DFT results

P6/mmm TaB2(10-11) on Pnma GeS(100) by r2SCAN+rVV10 with HSE06 band edges (remark: this method failed a lab check: a barrier's change between two metals on one substrate) → n-SBH 0.777 eV, p-SBH 0.912 eV